crystal  system  functional  remark  lowest-energy removal cost among the sites examined, any ligands taken off the surface [eV]
Au(100) slab, initially bare, with F surface coverage of 11.9 atoms per square nanometre  removal of one surface atom as AuF(g), surface area of 1.34 nm² per cell  rev-vdW-DF2//r2SCAN+rVV10  not checked against measurements; a rebuilt layer, which a real surface needn't reach; an upper bound  2.53
AlN(0001) after 2.0 HCl per nm² adsorb on a surface having three Al–OH and one Al–H2O per four top-layer Al atoms  removal of one surface atom as NH3(g), surface area of 1.00 nm² per cell  RPBE//r2SCAN+rVV10  not checked against measurements; a rebuilt layer, which a real surface needn't reach; an upper bound; the polar slab has an unscreened field; the starting surface has a lower form  2.15
germanium (100)-(2×1) with a single hydrogen on each dimer atom, after 3.1 H per nm² are replaced by fluorine  removal of one surface atom as GeF2(g), surface area of 1.28 nm² per cell  rev-vdW-DF2//r2SCAN+rVV10  not checked against measurements; an upper bound; its electronic state is in doubt  3.02
Rh(100) slab, initially bare, with F surface coverage of 13.9 atoms per square nanometre  removal of one surface atom as RhF3(g), surface area of 1.15 nm² per cell  rev-vdW-DF2//r2SCAN+rVV10  not checked against measurements; an upper bound  3.16
initially unpassivated 4H-SiC(11-20) with 11.2 nm⁻² adsorbed F  removal of one surface atom as CF4(g), surface area of 1.07 nm² per cell  rev-vdW-DF2//r2SCAN+rVV10  not checked against measurements; a rebuilt layer, which a real surface needn't reach; an upper bound  8.66
Al(100) slab, initially bare, with Br surface coverage of 3.1 atoms per square nanometre  removal of one surface atom as AlBr3(g), surface area of 1.27 nm² per cell  r2SCAN+rVV10  not checked against measurements; a rebuilt layer, which a real surface needn't reach; an upper bound  1.87
initially bare bixbyite In2O3(111) surface at an adsorbed HCl coverage of 6.8 nm⁻²  removal of one surface atom as H2O(g), surface area of 1.78 nm² per cell  rev-vdW-DF2//r2SCAN+rVV10  not checked against measurements; a rebuilt layer, which a real surface needn't reach; an upper bound  1.24
originally adsorbate-free β-Si3N4(10-10) with 2.3 × 10¹⁴ N atoms/cm² each replaced by 3 Br  removal of one surface atom as SiBr4(g), surface area of 1.32 nm² per cell  RPBE//r2SCAN+rVV10  not checked against measurements; a rebuilt layer, which a real surface needn't reach; an upper bound  3.49
diamond(111), with one H on each top C atom, after replacing 13.7 H per nm² by Cl  removal of one surface atom as CCl2(g), surface area of 0.88 nm² per cell  rev-vdW-DF2//r2SCAN+rVV10  not checked against measurements; an upper bound; its electronic state is in doubt; this coverage is unstable against its neighbours, or a lower structure was missed  3.76
a-HfO2 (6.7 OH/nm²) with 0.8 HF/nm² adsorbed  removal of one surface atom as H2O(g), surface area of 1.20 nm² per cell  rev-vdW-DF2//r2SCAN+rVV10  not checked against measurements; a rebuilt layer, which a real surface needn't reach; an upper bound; one patch of a glass that a learned potential made  1.31
initially bare ZrN(100), after adsorbing 1.2 Br per nm²  removal of one surface atom as ZrBr(g), 0.84 nm² cell  rev-vdW-DF2//r2SCAN+rVV10  not checked against measurements; an upper bound  9.08
initially bare Mo(211), after adsorbing 12.4 Br per nm²  removal of one surface atom as MoBr4(g), 0.97 nm² cell  rev-vdW-DF2//r2SCAN+rVV10  not checked against measurements; a rebuilt layer, which a real surface needn't reach; an upper bound; r2SCAN+rVV10's magnetism here may be an artefact  -0.32